{"compound": "La₂AlSn₈", "space_group": "No. 123", "system": "119Sn Mössbauer spectrum", "method": "r²SCAN", "site-averaged isomer shift δIS (CaSnO₃ or SnO₂ reference) [mm/s]": 2.54}
{"compound": "melilite-type Dy₂Be₂GeO₇", "method": "r²SCAN", "remark": "4f levels left out", "band gap pressure coefficient [meV/GPa]": 29.4, "calculated V(dE_g/dV) [eV]": -4.96, "calculated direct-gap volume deformation potential aV [eV]": -4.96, "inverse volume compressibility [GPa]": 169}
{"compound": "Cs₂Hg₃Cl₈", "space_group": "No. 12", "method": "HSE", "calculated band gap Eg [eV]": 4.19}
{"compound": "Y2Cu3Zn4", "space_group": "Fmmm", "method": "r²SCAN", "avg. Bader charge (Y) [e]": 1.59, "avg. Bader charge (Cu) [e]": -0.54, "avg. Bader charge (Zn) [e]": -0.39}
{"compound": "Y5Pd4Cu", "space_group": "P4/mmm", "method": "r²SCAN", "V/N [Å³/atom]": 21.3}
{"compound": "C₁₆H₃₀NiO₆", "space_group": "No. 2", "method": "r²SCAN+rVV10 shifted to the HSE06 gap", "optical absorption edge at 1 μm⁻¹ (direct transitions only) [eV]": 4.06, "calculated absorption onset relative to the band gap [eV]": 0.10, "optical absorption edge at 10 μm⁻¹ (direct transitions only) [eV]": 4.57, "589 nm absorption coefficient due to k-conserving transitions [per μm]": 0.00, "limiting efficiency of a 0.5-micrometre-thick solar cell based on the direct absorption spectrum [%]": 0.0}
{"compound": "NaLi2TiF8", "space_group": "P2/m", "method": "HSE", "calculated minimum vertical gap between the valence and conduction bands [eV]": 4.19}
{"compound": "Ca₂ZnIn₂", "space_group": "No. 12", "method": "r²SCAN", "stiffness coefficient c46 [GPa]": 1.8}
{"compound": "K₃Ba₂PaSe₆", "space_group": "No. 12", "method": "r²SCAN+rVV10", "⟨V_Bader⟩(K) [Å^3]": 22.7, "⟨V_Bader⟩(Ba) [Å^3]": 28.2, "⟨V_Bader⟩(Pa) [Å^3]": 20.4, "⟨V_Bader⟩(Se) [Å^3]": 42.7}
{"compound": "Tl₂Y₂UTe₆", "space_group": "No. 12", "method": "r²SCAN+rVV10", "hole mass along the b-axis [m_e]": 1.3, "hole effective mass along a [m_e]": 1.6, "hole effective mass perpendicular to the ab plane [m_e]": 3.5}
{"compound": "Hf₂TaInC₂", "space_group": "No. 194", "method": "r²SCAN", "avg. Bader charge (Hf) [e]": 1.64, "avg. Bader charge (Ta) [e]": 1.85, "avg. Bader charge (In) [e]": -0.91, "avg. Bader charge (C) [e]": -2.11}
{"compound": "Rb2Cd2Be3F12", "space_group": "P213", "method": "r²SCAN", "n-type DOS effective mass [m_e]": 0.65, "effective density of states in the conduction band at room temperature [per cm³]": 1.3e+19, "E_CB2 − E_CB1 [eV]": 0.91, "valence-band hole effective mass [m_e]": 20, "hole DOS mass mdh [m_e]": 19, "NV (300 K) [per cm³]": 2.1e+21}
{"compound": "Nb₂NiTe₂Se₄", "space_group": "No. 12", "method": "r²SCAN+rVV10", "N(EF) [per eV per atom]": 0.25}
{"compound": "Rb₃Se₂S", "space_group": "No. 189", "method": "HSE", "calculated band gap Eg [eV]": 1.89}
{"compound": "Hf₄CuGe", "space_group": "No. 97", "method": "r²SCAN", "average spin moment ms per Hf site including the moments it induces [Bohr magnetons]": 0.13, "average spin moment ms per Cu site including the moments it induces [Bohr magnetons]": 0.06}
{"compound": "LaAg₂GaSn", "space_group": "No. 129", "method": "r²SCAN", "electron occupation of the 4s subshell per gallium atom": 1.3, "occupied Ga 4s band centre relative to EF [eV]": -6.34, "electron occupation of the 4p subshell per gallium atom": 2.3, "occupied Ga 4p band centre relative to EF [eV]": -2.64, "electron occupation of the 5s subshell per tin atom": 1.5, "occupied Sn 5s band centre relative to EF [eV]": -7.62}